{"formula": "MoSeTe", "sg": "P6₃mc, #186", "xc": "PBE+SOC", "hole eff. mass (directional harmonic avg.) [m_0]": 1.071}
{"formula": "Pb₂HfTiO₆", "sg": "Fm-3m, #225", "case": "(001) in-plane biaxial strain of -1%", "xc": "DFT (LDA)", "hole eff. mass (directional harmonic avg.) [m_0]": 0.411, "E_strained − E_unstrained [meV atom⁻¹]": 3.537, "mean in-plane stress σ_∥ (positive = tensile) [GPa]": -4.219}
{"formula": "Zn₃S₂Se", "sg": "I-4m2, #119", "case": "(001) in-plane biaxial strain of -1%", "xc": "GLLB-SC", "hole eff. mass (directional harmonic avg.) [m_0]": 0.373}
{"formula": "Cd2TeSe", "sg": "Cm", "case": "-1.5% uniaxial strain along [010]", "xc": "vdW-DF-cx", "hole eff. mass (directional harmonic avg.) [m_0]": 0.169, "E_strained − E_unstrained [meV atom⁻¹]": 0.709, "uniaxial stress σ (positive in tension) [GPa]": -0.469}
{"formula": "GeSi₇", "sg": "R3m, #160", "xc": "DFT (PBEsol)", "hole eff. mass (directional harmonic avg.) [m_0]": 0.201}
{"formula": "HfO₂", "sg": "C2/m, #12", "case": "+1.6% (100) biaxial strain, out-of-plane dimension fixed", "xc": "GLLB-SC", "remark": "doubtful", "hole eff. mass (directional harmonic avg.) [m_0]": 5.689}
{"formula": "Li₂HfWO₆", "sg": "R3, #146", "case": "uniaxial strain ∥ [0001]: -4.5%", "xc": "PW91", "remark": "doubtful", "hole eff. mass (directional harmonic avg.) [m_0]": 3.485}
{"formula": "Ruddlesden–Popper Li₂SrNb₂O₇", "sg": "Cmcm, #63", "case": "uniaxial strain ∥ [010]: -0.5%", "xc": "DFT (PBEsol)", "remark": "doubtful", "hole eff. mass (directional harmonic avg.) [m_0]": 2.524}
{"formula": "CdHg₅Te₆", "sg": "C2, #5", "case": "(001) in-plane biaxial strain of +1%", "xc": "DFT (PBE)", "hole eff. mass (directional harmonic avg.) [m_0]": 0.606, "E_strained − E_unstrained [meV atom⁻¹]": 0.576, "mean in-plane stress σ_∥ (positive = tensile) [GPa]": 0.303}
{"formula": "In₆WO₁₂", "sg": "R-3, #148", "case": "(0001) in-plane biaxial strain of +3%", "xc": "DFT (PBEsol)", "hole eff. mass (directional harmonic avg.) [m_0]": 4.889, "mean in-plane stress σ_∥ (positive = tensile) [GPa]": 6.615}
{"formula": "cubic BaTiO3", "sg": "Pm-3m", "case": "+3% biaxial strain in the (001) plane", "xc": "DFT (PBEsol)", "hole eff. mass (directional harmonic avg.) [m_0]": 1.171}
{"formula": "KTlH₄N₂", "sg": "Pm, #6", "xc": "DFT (LDA)", "hole eff. mass (directional harmonic avg.) [m_0]": 0.533}
{"formula": "Ca₂TiPtO₆", "sg": "C2/m, #12", "xc": "DFT (PBEsol)", "hole eff. mass (directional harmonic avg.) [m_0]": 2.763}
{"formula": "Ga2Al2P3As", "sg": "Amm2", "case": "+5.4% shear strain between [001] and [010]", "xc": "DFT (PBEsol)", "hole eff. mass (directional harmonic avg.) [m_0]": 0.268, "E_strained − E_unstrained [meV atom⁻¹]": 11.45, "shear stress τ [GPa]": 3.249}
{"formula": "KLiNb₂O₆", "sg": "R3m, #160", "xc": "DFT (PBE)", "remark": "doubtful", "hole eff. mass (directional harmonic avg.) [m_0]": 2.282}
{"formula": "Si2GeO6", "sg": "C2", "case": "+1.5% uniaxial strain along [100]", "xc": "DFT (PBE)", "remark": "doubtful", "hole eff. mass (directional harmonic avg.) [m_0]": 3.284}